Computed values

## Ba₄AsI₅ in C2/m
r2SCAN+rVV10 shifted to the HSE06 gap results
n(589 nm, E ⊥ ab): 2.19
index of refraction along a at a wavelength of 589 nm: 2.25
index of refraction for b-polarized light (589 nm): 2.28

## C₂H₉GaN₂ in Cc
r2SCAN+rVV10 shifted to the HSE06 gap results
index of refraction at 20° to the a-axis for a wavelength of 589 nm: 1.64
index of refraction for b-polarized light (589 nm): 1.65
refractive index at 16° from [001] at a wavelength of 589 nm: 1.66

## BaHgSnS₄ in Ama2
r2SCAN+rVV10 shifted to the HSE06 gap results
index of refraction along a at a wavelength of 589 nm: 2.40
index of refraction for b-polarized light (589 nm): 2.42
n_c(589 nm): 2.62

## RbScGeCl6 in P312
r2SCAN+rVV10 shifted to the HSE06 gap results
refractive index at 589 nm (E ⊥ c): 1.90
n_c(589 nm): 1.81

## NaLiCu₂Cl₄ in I4̄2m
r2SCAN shifted to the HSE06 gap results
refractive index at 589 nm (E ⊥ c): 1.78
n_c(589 nm): 1.73

## Cd3Tl2Sb3 in C2/m
r2SCAN+rVV10 shifted to the HSE06 gap results
index of refraction for b-polarized light (589 nm): 4.95
n_c(589 nm): 4.80
n(589 nm) for E ⊥ bc: 5.37

## AgMnF₆ in I4/mmm
r2SCAN+U shifted to the HSE06 gap results
refractive index at 589 nm (E ⊥ c): 2.07
n_c(589 nm): 1.75

## KAlP₂S₆ in Fdd2
r2SCAN+rVV10 shifted to the HSE06 gap results
index of refraction along a at a wavelength of 589 nm: 2.10
index of refraction for b-polarized light (589 nm): 2.18
n_c(589 nm): 2.31

## Ba₄GeBr₄ in C2/m
r2SCAN+rVV10 shifted to the HSE06 gap results
n(589 nm, E ⊥ ab): 2.58
index of refraction along a at a wavelength of 589 nm: 2.47
index of refraction for b-polarized light (589 nm): 2.22

## C₁₂H₁₄ClN₅O₂S in P1̄
r2SCAN+rVV10 shifted to the HSE06 gap results
index of refraction at 28° to the a-axis for a wavelength of 589 nm: 1.58
refractive index at 589 nm in a direction 22° from the b axis: 1.81
refractive index at 20° from [001] at a wavelength of 589 nm: 1.97

## Ruddlesden-Popper SrLa₂Al₂O₇ in I4/mmm
r2SCAN shifted to the HSE06 gap results
refractive index at 589 nm (E ⊥ c): 1.97
n_c(589 nm): 2.00

## Sm₄Ge₃S₁₂ in R3c
r2SCAN shifted to the HSE06 gap results
refractive index at 589 nm (E ⊥ c): 2.70
n_c(589 nm): 2.72

## MgMn₃CrO₈ in C2/m
r2SCAN+U shifted to the HSE06 gap results
index of refraction at 9° to the a-axis for a wavelength of 589 nm: 2.23
n(589 nm) nearly ⊥ ab: 2.35
index of refraction for b-polarized light (589 nm): 2.47

## Ag₅Br₂F₃ in C2/m
r2SCAN shifted to the HSE06 gap results
refractive index at 20° from [001] at a wavelength of 589 nm: 2.17
index of refraction at 54° to the a-axis for a wavelength of 589 nm: 2.24
index of refraction for b-polarized light (589 nm): 2.29

## Li4Y3PuSe8 in R-3m
r2SCAN shifted to the HSE06 gap results
refractive index at 589 nm (E ⊥ c): 2.64
n_c(589 nm): 2.43

## C7H4N2F2 in P-1
r2SCAN+rVV10 shifted to the HSE06 gap results
index of refraction at 31° to the a-axis for a wavelength of 589 nm: 1.46
refractive index at 589 nm in a direction 24° from the b axis: 1.77
refractive index at 27° from [001] at a wavelength of 589 nm: 1.96